Computed values

| Crystal | Space group | Method | Result |
|---|---|---|---|
| triclinic Ca2MgFe(CO3)4 | P-1 | r²SCAN+U shifted to the HSE06 gap | refractive index n at 28° from [010] (λ = 589 nm) 1.56; index of refraction at 30° to the a-axis for a wavelength of 589 nm 1.77; refractive index at 589 nm at 52° to the c axis 1.78 |
| C15H13N3OS2 | P-1 | r²SCAN+rVV10 shifted to the HSE06 gap | refractive index n at 47° from [010] (λ = 589 nm) 1.65; refractive index at 589 nm at 43° to the c axis 1.91; index of refraction at 32° to the a-axis for a wavelength of 589 nm 2.12 |
| monoclinic C14H12N2NiO4 | P21/c | r²SCAN+rVV10 shifted to the HSE06 gap | refractive index at 589 nm at 43° to the c axis 1.57; n_b(589 nm) 2.05; index of refraction at 42° to the a-axis for a wavelength of 589 nm 2.27 |
| monoclinic ZnCrF5 | P21/c | r²SCAN+U shifted to the HSE06 gap | refractive index at 589 nm at 5° to the c axis 1.54; refractive index at 589 nm nearly normal to the bc plane 1.56; n_b(589 nm) 1.57 |
| monoclinic C12H14N8S2 | C2/c | r²SCAN+rVV10 shifted to the HSE06 gap | refractive index along a* (λ = 589 nm) 1.72; n_b(589 nm) 1.89; index of refraction for c-polarized light (589 nm) 1.89 |
| monoclinic KGd(BH4)4 | P21/c | r²SCAN shifted to the HSE06 gap | refractive index at 589 nm at 19° to the c axis 1.63; n_b(589 nm) 1.63; index of refraction at 44° to the a-axis for a wavelength of 589 nm 1.66 |
| trigonal K3Na(NO3)2 | P-3m1 | r²SCAN shifted to the HSE06 gap | RI at 589 nm (polarization ⊥ c) 1.65; index of refraction for c-polarized light (589 nm) 1.55 |
| orthorhombic Al2Sn2S5 | Pna21 | r²SCAN shifted to the HSE06 gap | n (E ∥ a, λ = 589 nm) 2.79; n_b(589 nm) 2.92; index of refraction for c-polarized light (589 nm) 3.06 |